Calculated properties

PBEsol gives neutral As on the P site (site 2 of 2) in monoclinic Ga4NP2As (space group Pm) (vs. pure elements, 32 atoms/cell) (remark: doubtful: it includes the strain energy of another functional's geometry) an E_form of 0.45 eV.